Simulation summary

Formula	Space group	System	Functional	Undoped Seebeck coefficient at 300 K [uV/K]
zinc-blende HgSe	F-43m	temperature: 300	a constant relaxation time in PBEsol with spin-orbit coupling	-31
Li2TbTl	Fm-3m	temperature: 300	a constant relaxation time in r²SCAN with spin-orbit coupling	-21